Computed values

Task: estimate the r2SCAN result for TiVO2 [R-3m].
Answer: cell volume per atom 10.5 Å³/atom

Task: estimate the r2SCAN result for PdPo7O16 [P1].
Answer: cell volume per atom 14.2 Å³/atom

Task: estimate the r²SCAN+U result for the copper nickel oxide CuNi4O8 [Cm].
Answer: cell volume per atom 9.5 Å³/atom

Task: estimate the r²SCAN+rVV10 result for the scandium titanium nitride ScTiN2 [R-3m].
Answer: cell volume per atom 10.2 Å³/atom

Q: What does r2SCAN give for SnV2O7 [Pa-3]?
A: The cell volume per atom is 16.9 Å³/atom.

Task: estimate the r2SCAN result for the calcium chromium rhenium oxide Ca2CrRe2O12 [C2/c].
Answer: cell volume per atom 13.9 Å³/atom

Q: What does r²SCAN+U give for V2SiO4 [Pmma]?
A: The cell volume per atom is 10.1 Å³/atom.

Task: estimate the r2SCAN result for the W-Mo compound W13Mo3 [Amm2].
Answer: cell volume per atom 15.9 Å³/atom

Q: What does HSE06 give for BaSr2Ge3O9 [P-1]?
A: The cell volume per atom is 15.6 Å³/atom.

Task: estimate the HSE06 result for the potassium bismuth tantalum oxide K8Bi3Ta5O24 [Pm-3m].
Answer: cell volume per atom 13.2 Å³/atom

Task: estimate the r2SCAN result for HfB2O5 [P-1].
Answer: cell volume per atom 10.5 Å³/atom

Q: What does r2SCAN give for Mg3Zr9C2N10 [P31m]?
A: The cell volume per atom is 12.2 Å³/atom.

Q: What does r2SCAN give for Al2H [P42/mnm]?
A: The cell volume per atom is 11.7 Å³/atom.

Q: What does r2SCAN give for the Na-In-Al-Sn compound Na2InAlSn4 [C2]?
A: The cell volume per atom is 28.8 Å³/atom.

Q: What does rev-vdW-DF2 give for the sodium tungsten nitride NaWN2 [P6_3/mmc]?
A: The cell volume per atom is 11.0 Å³/atom.

Task: estimate the r2SCAN result for the calcium magnesium zinc nitride CaMgZn4N4 [P-3m1].
Answer: cell volume per atom 11.6 Å³/atom